Simulation summary

We ran HSE on Hg$_{2}$Mg$_{3}$ZnSSe$_{5}$ [Cm] and found that its mixing enthalpy with respect to Cm Hg$_{2}$Zn$_{4}$SSe$_{5}$ and Cm Hg$_{2}$Mg$_{4}$SSe$_{5}$ is 2.531 meV/atom.